With r2SCAN+rVV10 and r2SCAN, we obtain for boehmite (AlO(OH)) [Cmc2<sub>1</sub>] a hole-polaron mass m<sub>pol</sub> of 5.3 m_e.

With DFT-r2SCAN, we obtain for MgTiNi<sub>2</sub>Bi<sub>2</sub> [I-42d] a hole-polaron mass m<sub>pol</sub> of 0.69 m_e.

With DFT-r2SCAN, we obtain for ZnTiN<sub>2</sub> [I-42d] a hole-polaron mass m<sub>pol</sub> of 1.4 m_e.

Calculations on chalcostibite CuSbS<sub>2</sub> with r2SCAN+rVV10 and r2SCAN yield a hole-polaron mass m<sub>pol</sub> of 3.8 m_e.